trigonal Mo3 N5 Ta1 W1 in P3m1, trigonal, Ta_W (q = 0), 40-atom supercell, elemental reference states
functional: HSE06
remark: doubtful: it includes the strain energy of another functional's geometry
defect formation enthalpy ΔHf: -2.71 eV

monoclinic As4 Ga8 P1 Sb3 in Cm, monoclinic, V_As (q = 0) (site 4 of 4), 32-atom supercell, elemental reference states
functional: PBEsol+D3(BJ)
remark: doubtful: it includes the strain energy of another functional's geometry
defect formation enthalpy ΔHf: 2.96 eV

monoclinic Na2 O3 Pd1 in C2/m, monoclinic, Li_i (q = 0), 36-atom supercell, elemental reference states
functional: PBEsol
remark: doubtful: the cell isn't fully relaxed
defect formation enthalpy ΔHf: -0.17 eV

monoclinic Al4 Ga1 P1 Sb4 in Cm, monoclinic, V_Al (q = 0) (next to 4 Sb), 30-atom supercell, elemental reference states
functional: LDA
remark: doubtful: it includes the strain energy of another functional's geometry
defect formation enthalpy ΔHf: 2.57 eV

triclinic Cu1 Ga1 Mn1 S3 in P1, triclinic, Cu_S (q = 0) (next to 2 Cu, 1 Ga and 1 Mn), 36-atom supercell, elemental reference states
functional: r2SCAN
defect formation enthalpy ΔHf: 4.00 eV

monoclinic Se1 Te5 Zn6 in Cm, monoclinic, V_Te (q = 0) (site 5 of 5), 36-atom supercell, elemental reference states
functional: r2SCAN
defect formation enthalpy ΔHf: 3.31 eV

Ga2Al2AsSb3 in P1, neutral Ga-on-Al antisite (next to 1 As and 3 Sb), 32-atom cell, from the pure elements
functional: HSE06
remark: doubtful: it includes the strain energy of another functional's geometry
defect formation enthalpy ΔHf: 0.13 eV

Mn6IrCo in P-6m2, neutral Mn vacancy (site 2 of 2), 24-atom cell, from the pure elements
functional: HSE06
remark: doubtful: it includes the strain energy of another functional's geometry
defect formation enthalpy ΔHf: 0.67 eV

cubic Cs2 F6 K1 Mo1 in Fm-3m, cubic, V_Cs (q = 0), 30-atom supercell, elemental reference states
functional: HSE06
remark: doubtful: it includes the strain energy of another functional's geometry
defect formation enthalpy ΔHf: 3.00 eV

trigonal Ba3 O9 Sc2 W1 in P-3m1, trigonal, H_i (q = 0), 30-atom supercell, elemental reference states
functional: WC
remark: doubtful: it includes the strain energy of another functional's geometry
defect formation enthalpy ΔHf: 0.99 eV

orthorhombic Cd1 Rb2 Sn1 in Cmcm, orthorhombic, V_Sn (q = 0), 32-atom supercell, elemental reference states
functional: PET-OMat-S (machine-learned potential)
defect formation enthalpy ΔHf: 1.32 eV

Ti4TaRu3Al2 in P4mm, neutral Al vacancy (next to 4 Al, 2 Ru and 8 Ti), 40-atom cell, from the pure elements
functional: BEEF-vdW
remark: doubtful: it includes the strain energy of another functional's geometry
defect formation enthalpy ΔHf: 1.64 eV